According to HISS, H interstitial in an amorphous In-Zn mixed oxide (In:Zn = 1:5 by moles of metal) (remark: a learned potential made the glass; not checked against measurements; some of its traps are shallow in r2SCAN, and may ionise in a larger cell) has a standard deviation across sites of the energy of a hydroxyl next to two trapped electrons relative to the hydride in charge state -1 of 0.50 eV.
According to hybrid DFT (HSE06), interstitial H in amorphous In-Hf-Zn oxide (In:Hf:Zn = 3:1:2) (remark: a learned potential made the glass; not checked against measurements; some of its traps are shallow in r2SCAN, and may ionise in a larger cell) has a standard deviation across sites of the energy of a hydroxyl next to two trapped electrons relative to the hydride in charge state -1 of 0.31 eV.